Computed values

- (001) ordered ZnGe₀.₅Si₀.₅As₂ surface (space group I4̄, no. 82), top layer a half-occupied layer of ZnGe, then 2 As, from the bulk band edges: r²SCAN E_vac − E_CBM 3.51 eV
- (001) Na₂CrO₄·4H₂O surface (space group P2₁/c, no. 14), top layer H, then a half-occupied layer of Na and O, from the bulk band edges: r²SCAN E_vac − E_CBM 3.56 eV
- (021) Ni₃Se₄O₁₀Cl₂ surface (space group C2/m, no. 12), top layer O (out of SeO), then Se (out of SeO) and NiO₂Cl, from the bulk band edges: r2SCAN+U E_vac − E_CBM 3.23 eV
- magnesium tungsten nitride (Mg₃WN₄) (space group Pmn2₁, no. 31), (010) surface, top layer Mg₂N₂, then MgWN, from the bulk band edges: HSE E_vac − E_CBM 0.79 eV
- (010) AgSiF₅ surface (space group C2/c, no. 15), top layer 2 F, then Ag, from the bulk band edges: r²SCAN E_vac − E_CBM 3.61 eV
- nickel rhenium oxide (NiRe₂O₈) (space group C2/m, no. 12), (111̄) surface, top layer O, then O and O, from the bulk band edges: HSE E_vac − E_CBM 4.41 eV
- K2Mn3S4 (space group P2/c), (001) surface, ending in half a plane of K over Mn, from the bulk band edges: HSE E_vac − E_CBM 2.44 eV
- (110) AlAgTeSe surface (space group I2₁2₁2₁, no. 24), top layer AgAlTe₂, then Se, from the bulk band edges: HSE E_vac − E_CBM 3.99 eV